Simulation summary

Q: What does DFT-HSE06 give for a Si_{Ge} center (next to 5 Ge, 2 Mo and 3 Ti) in orthorhombic TiMo2Ge6 [C222] (1/24 substitution)?
A: The density of states N(E) averaged over approximately EF ± 0.4 eV is 0.242 states/eV per atom.